Computed values

[HSE06] O-vacancy–H complex, i.e. one H sitting in V_O, in a-In2O3 (150 atoms per supercell) (remark: a learned potential made the glass; not checked against measurements; the RPA puts such levels lower in energy; leaves out sites that trap nothing; some of its traps are shallow in r2SCAN, and may ionise in a larger cell): standard deviation of the (+1/-1) charge transition level over sites = 0.49 eV, SD of the (+1/-1) CTL over sites, with any downhill hop taken in both charge states = 0.39 eV
[HSE06 (relaxed in HSE06)] O-vacancy defect in an a-In-Ge-O film composition of In:Ge = 5:1 (atomic) (remark: a learned potential made the glass; not checked against measurements; the RPA puts such levels lower in energy; some of its traps are shallow in r2SCAN, and may ionise in a larger cell; leaves out sites that trap nothing; at some sites another trap is over 1 eV lower): standard deviation of the (+2/0) charge transition level over sites = 0.32 eV, SD of the (+2/0) CTL over sites, with any downhill hop taken in both charge states = 0.39 eV, σ of the (+2/0) transition level over sites, same site for both charge states = 0.34 eV
[HISS] nitrogen incorporated in place of oxygen in an amorphous In-Ga-O network (In-to-Ga ratio of 1 to 5) (remark: a learned potential made the glass; not checked against measurements, and a related check on crystals missed; a single hole may be bound too weakly): standard deviation of the (+1/0) charge transition level over sites = 0.52 eV, standard deviation of the (0/-1) charge transition level over sites = 0.48 eV, intersite standard deviation of the height of the (+1/0) level above the top of the valence band = 0.48 eV, intersite standard deviation of the height of the (0/-1) level above the top of the valence band = 0.45 eV
[HSE06] nitrogen incorporated in place of oxygen in an amorphous In-Zn-O network (In-to-Zn ratio of 1 to 2) (remark: a learned potential made the glass; not checked against measurements, and a related check on crystals missed; a single hole may be bound too weakly): standard deviation of the (+1/0) charge transition level over sites = 0.41 eV, intersite standard deviation of the height of the (+1/0) level above the top of the valence band = 0.42 eV